Simulation summary

Mo(CH3)F5(ads) → MoF5(ads) + CH3(ads) on Mo(321)
functional: harmonic transition-state theory on RPBE//rev-vdW-DF2
remark: further bonds break past the saddle
log10 k_fwd (s⁻¹) at 200 °C: 12.4
log10 k_fwd (s⁻¹) at 300 °C: 12.4
log10 k_fwd (s⁻¹) at 400 °C: 12.4
base-10 logarithm of the per-site reverse rate constant in s⁻¹ at 300 °C and unit coverages: -4.6

cyclo[CCHCH(O)CHCHCH]* + * → cyclo[CCCH(O)CHCHCH]* + H* over Ru(10-15)
functional: harmonic transition-state theory on r2SCAN+rVV10//rev-vdW-DF2
remark: the same calculation in rev-vdW-DF2 missed its lab check on barriers
log10 k_fwd (s⁻¹) at 200 °C: 12.2
log10 k_fwd (s⁻¹) at 300 °C: 12.4
log10 k_fwd (s⁻¹) at 400 °C: 12.5
base-10 logarithm of the per-site reverse rate constant in s⁻¹ at 300 °C and unit coverages: 6.4